DFT results

| Formula | Symmetry | System | Theory | Result |
|---|---|---|---|---|
| CHf4N2 | I-4m2, #119 | Zr_Hf (4-fold site), 1 in every 20 substituted | r2SCAN meta-GGA | lattice constant a 4.549 Å; lattice constant c 9.196 Å; mean distance from the doped site to its 4 nearest neighbours 2.327 Å; change in volume per atom 0.267 % |
| GeO8Sn3 | C2/m, #12 | - | MACE-MPA-0 (machine-learned potential) | formation energy -1.79 eV/atom |